Simulation summary

Task: estimate the r²SCAN with HSE06 band edges result for Si on V's site in zircon-type ScVO4 [I41/amd] (in the growth that favours it most) (remark: further charges may be stable).
Answer: midgap formation energy 0.95 eV

Q: What does r²SCAN with HSE06 band edges give for the La_Ba defect in barium tetragermanate-type BaSi4O9 [P321] (in the growth that favours it most) (remark: further charges may be stable)?
A: The midgap formation energy is 0.52 eV.

Q: What does r²SCAN+rVV10 with HSE06 band edges give for the Nb_Zr defect in ZrMo2O8 (zirconium(IV) molybdate) [C2/m] (in the growth that favours it most)?
A: The midgap formation energy is -0.59 eV.

Q: What does r²SCAN with HSE06 band edges give for the W_Sb defect in AlSnSbO6 [P-31c] (in the growth that favours it most) (remark: further charges may be stable)?
A: The midgap formation energy is -0.85 eV.

Q: What does r²SCAN with HSE06 band edges give for the Zn_i defect in MgZn2O3 [Imm2] (in the growth that favours it most) (remark: further charges may be stable)?
A: The midgap formation energy is 1.22 eV.

Q: What does r²SCAN with HSE06 band edges give for the Ba_Sc defect in BaSc2Si3O10 [P21/m] (in the growth that favours it most) (remark: further charges may be stable)?
A: The midgap formation energy is 1.10 eV.

Q: What does r²SCAN with HSE06 band edges give for the Pd_Ta defect in B-ditantalum pentoxide [C2/c] (in the growth that favours it most)?
A: The midgap formation energy is 2.14 eV.

Task: estimate the r²SCAN with HSE06 band edges result for the S_N defect in alpha-trigermanium tetranitride (site 6c at 0.0 0.68 0.04, in equilibrium with the phases into which the crystal would decompose).
Answer: midgap formation energy 1.85 eV

Task: estimate the r²SCAN with HSE06 band edges result for the Ba_i defect in Ba2NH (barium hydride nitride) [R-3m] (in the growth that favours it most).
Answer: midgap formation energy 1.81 eV

Q: What does r²SCAN with HSE06 band edges give for the Nb_i defect in monoclinic strontium metaniobate (in the growth that favours it most) (remark: further charges may be stable)?
A: The midgap formation energy is -4.83 eV.

Q: What does r²SCAN with HSE06 band edges give for Co on Ti's site in Ag2Ti4O9 [C2/m] (site 4i at 0.3 0 0.61, in equilibrium with the phases into which the crystal would decompose)?
A: The midgap formation energy is 0.28 eV.

Q: What does r²SCAN with HSE06 band edges give for the Gd_Bi defect in lisiguangite (BiCuPtS3) (in the growth that favours it most)?
A: The midgap formation energy is 0.69 eV.